Computed values

## a-InGaZnO4 obtained at a quenching rate of 270 K ps⁻¹, O atom (bonded to 2 In and 1 Ga; 3.93 Å from the defect) at interstitial H (charge -1; as H on metal; nearest metals Zn at 1.7 Å, In at 1.9 Å, Zn at 2.6 Å, Ga at 2.8 Å and Ga at 3.0 Å)
LAK on r2SCAN geometries results
remark: such values missed their lab check; a learned potential made the glass; usually not the lowest form at this charge
C_Q(¹⁷O): 5.27 MHz